First-principles data

## amorphous SiO2 with an areal OH density of 4.1 groups/nm², reaction O-H* + O-SnCl3* → (O)2SnCl2* + HCl (later ligand exchange; following O-H* + SnCl4 → O-SnCl3* + HCl; the grafted Sn is bonded to one O and one OH of the surface), surface supercell of 1.45 nm²
rev-vdW-DF2//r²SCAN+rVV10 results
remark: r2SCAN+rVV10 missed its lab check on barriers; one patch of a glass that a learned potential made
activation barrier: 0.83 eV
reverse barrier (from the adsorbed products): 0.38 eV
overall barrier (largest rise from any state to a later one, desorption included): 0.83 eV

## hydroxylated wurtzite-structure ZnO(10-10) slab with 3.0 on-top OH, 3.0 bridging OH and 3.0 H2O per nm², reaction O-H* + Ti(OiPr)4 → O-Ti(OiPr)3* + iPrOH (first ligand exchange), surface supercell of 1.34 nm²
rev-vdW-DF2//r²SCAN+rVV10 results
remark: r2SCAN+rVV10 missed its lab check on barriers; crowded by its periodic images
activation barrier (from the adsorbed state): 0.22 eV
transition-state energy (relative to the separated reactants): -0.96 eV

## monoclinic HfO2(-111), hydroxylated with 2.3 nm⁻² terminal OH, 2.3 nm⁻² bridging OH and 2.3 nm⁻² H2O, reaction O-H* + Ti(OiPr)4 → O-Ti(OiPr)3* + iPrOH (first ligand exchange), surface supercell of 1.31 nm²
rev-vdW-DF2//r²SCAN+rVV10 results
remark: r2SCAN+rVV10 missed its lab check on barriers; a higher saddle may lie on the way
activation barrier (from the adsorbed state): 0.60 eV
transition-state energy (relative to the separated reactants): -1.12 eV
reverse barrier (from the adsorbed products): 0.20 eV

## AlN(10-10) fully covered by NH2 on the top Al sites and H on the top N sites, one per site, reaction N-H* + N-Ga(NH2)2* → (N)2Ga(NH2)* + NH3 (condensation; following N-H* + GaMe3 → N-GaMe2* + CH4 and then N-GaMe2* + NH3 → N-GaMe(NH2)* + CH4 and then N-GaMe(NH2)* + NH3 → N-Ga(NH2)2* + CH4; the grafted Ga is bonded to one N and one NH2 of the surface), surface supercell of 0.93 nm²
r²SCAN+rVV10 results
remark: not checked against measurements
activation barrier: 0.84 eV
reverse barrier (from the adsorbed products): 0.39 eV
overall barrier (largest rise from any state to a later one, desorption included): 1.98 eV

## amorphous GeSe, reaction Ge-Se + NH3 → Ge-NH2 + H-Se of one molecule with one Ge-Se bond, at one 2.4 Å bond picked as typical, with the attacked Ge bonded to 4 Se, and the leaving Se to 2 Ge at an angle of 98° to the bond
rev-vdW-DF2 on r²SCAN+rVV10 geometries results
remark: barely checked against measurements; a learned potential made the glass; other bonds change too; probably about 0.2 eV too low, to judge by coupled cluster on molecules; includes the molecule's move from another atom, where it may react more easily; a higher saddle may lie on the way
activation barrier (from the molecule's lowest state beside the bond): 1.31 eV

## InN(0001)-(2×2)-In_ad, clean surface, reaction N2H4(g) → N2H3* + H* (dissociative adsorption; N2H3 goes to the In rest atom and H to the In adatom) at an adatom and the nearest rest atom (bare In and bare In), surface supercell of 1.30 nm²
HSE06-D3(BJ)//r²SCAN+rVV10 results
remark: r2SCAN+rVV10 missed its lab check on barriers; a structure isn't fully relaxed; its electronic state is in doubt; the surface has already gained unpaired spins
activation barrier (from the adsorbed state): 1.46 eV

## chlorine-passivated Si(100)-2×1 surface with one chlorine atom on each dimer atom, etch step (*O)2(*SiCl)SiCl → the surface without it + SiCl2(g) (SiCl2 leaving, with its neighbour's Cl; O inserted in two of its back bonds), in-plane cell area of 1.18 nm²
RPBE//r²SCAN+rVV10 results
remark: r2SCAN+rVV10 missed its lab check on barriers; a spin crossing wasn't calculated; for the first to leave a perfect terrace; its electronic state is in doubt; other bonds change too; the saddle covers only part of the step
activation barrier: 2.79 eV

## clean β-Ga2O3(010), reaction TiCl4 → TiCl3* + Cl* (dissociative adsorption), surface supercell of 1.37 nm²
ωB97M-V//r²SCAN+rVV10 results
remark: r2SCAN+rVV10 missed its lab check on barriers; a higher saddle may lie on the way; a lower path may exist; other bonds change too; the saddle covers only a later part of the step
activation barrier (from the start of the path): 0.01 eV
transition-state energy (relative to the separated reactants): -3.46 eV

## Ir(111) precovered with a quarter monolayer of fcc-hollow O in a (2×2) arrangement, reaction Ru(EtCp)2 → Ru(EtCp)* + EtCp* (dissociative adsorption), surface supercell of 1.02 nm²
rev-vdW-DF2//r²SCAN+rVV10 results
remark: r2SCAN+rVV10 missed its lab check on barriers; a higher saddle may lie on the way; a lower path may exist; the saddle covers only part of the step
activation barrier (from the adsorbed state): 1.01 eV
transition-state energy (relative to the separated reactants): -0.37 eV
reverse barrier: 0.67 eV
overall barrier (largest rise from any state to a later one): 1.01 eV

## bare Cu(111), reaction F* + SiF3* → SiF4 (ligand's removal by a reducing agent's fragment; following SiF4 → SiF3* + F*; the grafted Si is bonded to two Cu of the surface), 0.88 nm² cell
rev-vdW-DF2//r²SCAN+rVV10 results
remark: not checked against measurements
activation barrier: 0.26 eV
reverse barrier (from the adsorbed products): 0.20 eV

## hydrogen-terminated germanium (110) with one Ge-H bond per top-layer atom, etch step (*Ge)(*GeH)2GeH + CF2(g) → (*Ge)(*GeH)GeH-CF2-*GeH (CF2 inserting into the Ge-Ge chain bond), in-plane cell area of 1.36 nm²
HSE06-D3(BJ)//r²SCAN+rVV10 with a ωB97M-V cluster correction results
remark: r2SCAN+rVV10 missed its lab check on barriers; a barrierless path may exist
activation barrier (from the adsorbed state): 1.21 eV
transition-state energy (relative to the separated reactants): 1.06 eV
reverse barrier: 2.17 eV
overall barrier (largest rise from any state to a later one): 1.21 eV

## hydroxylated h-La2O3(0001) with 10.0 OH/nm², reaction O-Zr(NEtMe)3* + H2O → O-Zr(NEtMe)2(OH)* + HNEtMe (co-reactant's ligand exchange; following O-H* + Zr(NEtMe)4 → O-Zr(NEtMe)3* + HNEtMe; the grafted Zr is bonded to one O and one OH of the surface), surface supercell of 1.20 nm²
HSE06-D3(BJ)//r²SCAN+rVV10 results
remark: r2SCAN+rVV10 missed its lab check on barriers; a higher saddle may lie on the way; the barrier may be largely the molecule's release from another site; the saddle covers only a later part of the step
activation barrier (from the adsorbed state): 0.20 eV
transition-state energy (relative to the separated reactants): -0.64 eV
overall barrier (largest rise from any state to a later one, desorption included): 1.22 eV

## HfAl2O5 in the amorphous state, reaction Hf-O + H2 → Hf-H + H-O of one molecule with one Hf-O bond, one representative bond of length 2 Å between the attacked Hf (bound to 7 O) and the departing O (bound to 1 Al and 2 Hf, at 103° and 121° to the bond)
PBE0-D3(BJ) on r²SCAN+rVV10 geometries results
remark: barely checked against measurements; a learned potential made the glass; probably about 0.2 eV too low, to judge by coupled cluster on molecules; the search is unsure in glasses with a metal; includes the molecule's move from another atom, where it may react more easily; the attacked bond doesn't fully break
activation barrier (from the molecule's lowest state beside the bond): 1.44 eV

## MgF2(110), ligand transfer F* + AlCl2(CH3) → Cl* + AlFCl(CH3), which hands Cl to a top Mg atom (originally bonded to 5 F), cell area 1.58 nm²
HSE06-D3(BJ)//r²SCAN+rVV10 results
remark: r2SCAN+rVV10 missed its lab check on barriers; no saddle was found; the ligand ends on another atom
activation barrier (from the adsorbed state): 2.37 eV

## bare InP(110) surface, reaction GaCl3(g) → GaCl2* + Cl* (dissociative adsorption; GaCl2 goes to the P atom and Cl to the In atom) at two bonded surface atoms (bare In and bare P), surface supercell of 1.47 nm²
HSE06-D3(BJ)//r²SCAN+rVV10 results
remark: r2SCAN+rVV10 missed its lab check on barriers
activation barrier (from the adsorbed state): 0.84 eV
transition-state energy (relative to the separated reactants): -1.87 eV
reverse barrier: 0.26 eV

## monoclinic ZrO2(-111), hydroxylated with 2.3 nm⁻² terminal OH, 2.3 nm⁻² bridging OH and 2.3 nm⁻² H2O, reaction O-H* + Ti(OiPr)4 → O-Ti(OiPr)3* + iPrOH (first ligand exchange), surface supercell of 1.33 nm²
rev-vdW-DF2//r²SCAN+rVV10 results
remark: r2SCAN+rVV10 missed its lab check on barriers
activation barrier (from the adsorbed state): 0.67 eV
transition-state energy (relative to the separated reactants): -1.36 eV
reverse barrier (from the adsorbed products): 0.09 eV

## bare α-Al2O3(0001), reaction Ta(NMe2)5 → Ta(NMe2)4* + NMe2* (dissociative adsorption), simulation cell of area 1.37 nm²
r²SCAN+rVV10 results
remark: this method missed its lab check on barriers
activation barrier (from the adsorbed state): 0.31 eV
transition-state energy (relative to the separated reactants): -2.50 eV
reverse barrier: 1.62 eV
overall barrier (largest rise from any state to a later one): 0.31 eV

## clean (001)-oriented slab of monoclinic WO3, etch step F2(g) → F (on 1 O) + F (on 1 W) (F2 breaking its F-F bond), cell area 1.08 nm²
r²SCAN+rVV10 results
remark: not checked against measurements; a lower path may exist
activation barrier (from the adsorbed state): 0.11 eV
transition-state energy (relative to the separated reactants): -0.21 eV
reverse barrier: 1.35 eV
overall barrier (largest rise from any state to a later one): 0.11 eV

## GaP(001) in its 2×4 mixed-dimer structure, otherwise bare, reaction Cl* + H* → HCl(g) (recombinative desorption) at the two atoms of one dimer (Ga-Cl and P-H), simulation cell of area 2.36 nm²
RPBE//r²SCAN+rVV10 results
remark: r2SCAN+rVV10 missed its lab check on barriers; no saddle was found
activation barrier: 1.24 eV

## H-covered 4H-SiC(0001) with one adatom bound to each topmost Si, etch step (*C)3Si• + CHF3(g) → (*C)3SiF + CHF2(g) (the dangling bond taking F from CHF3), in-plane cell area of 0.98 nm²
HSE06-D3(BJ)//r²SCAN+rVV10 with a ωB97M-V cluster correction results
remark: r2SCAN+rVV10 missed its lab check on barriers; on the hexagonally stacked one of this polytype's two terraces; semilocal DFT tends to lower or remove radicals' barriers
activation barrier (from the adsorbed state): 1.22 eV
transition-state energy (relative to the separated reactants): 1.09 eV
reverse barrier (from the adsorbed products): 2.50 eV
overall barrier (largest rise from any state to a later one, desorption included): 1.22 eV

## otherwise clean (110)-oriented InAs surface, reaction H2(g) + Cl* → H* + HCl(g) (exchange with a surface group; the molecule's H atom bonds to the surface group's Cl atom, and the rest of the molecule stays on the surface) at a surface In atom, As-H at a neighbouring site, 1.57 nm² periodic surface cell
RPBE//r²SCAN+rVV10 results
remark: not checked against measurements; a lower path may exist
activation barrier (from the adsorbed state): 1.70 eV
transition-state energy (relative to the separated reactants): 1.73 eV
reverse barrier (from the adsorbed products): 0.74 eV

## bare GaN(11-20) surface, reaction Mg(C5H5)2(g) → MgC5H5* + C5H5* (dissociative adsorption; MgC5H5 goes to the Ga atom and C5H5 to the N atom) at two top atoms that face each other across a trough (bare Ga and bare N), surface supercell of 1.14 nm²
rev-vdW-DF2//r²SCAN+rVV10 results
remark: r2SCAN+rVV10 missed its lab check on barriers; a higher saddle may lie on the way; a lower path may exist; crowded by its periodic images; one fragment hasn't reached its own site; the saddle covers only a later part of the step
activation barrier (from the adsorbed state): 2.64 eV
transition-state energy (relative to the separated reactants): 1.03 eV
overall barrier (largest rise from any state to a later one): 2.64 eV

## amorphous InGaZnO4 with 6.9 OH per nm², reaction O-Hf(NEtMe)3* + H2O → O-Hf(NEtMe)2(OH)* + HNEtMe (co-reactant's ligand exchange; following O-H* + Hf(NEtMe)4 → O-Hf(NEtMe)3* + HNEtMe; the grafted Hf is bonded to two O of the surface), 1.16 nm² cell
r²SCAN+rVV10 results
remark: this method missed its lab check on barriers; one patch of a glass that a learned potential made; the reference surface relaxed to a lower form
activation barrier (from the adsorbed state): 0.54 eV
transition-state energy (relative to the separated reactants): -0.41 eV
reverse barrier (from the adsorbed products): 0.88 eV
overall barrier (largest rise from any state to a later one, desorption included): 1.00 eV

## clean GaSb(110), etch step *Ga + *SbH2 + HCl(g) → *Ga-Cl + SbH3(g) (HCl turning SbH2 into SbH3; once the site has reacted with 2 HCl), in-plane cell area of 1.58 nm²
RPBE//r²SCAN+rVV10 results
remark: not checked against measurements; a higher saddle may lie on the way; the saddle covers only a later part of the step
activation barrier (from the adsorbed state): 0.81 eV
transition-state energy (relative to the separated reactants): 0.81 eV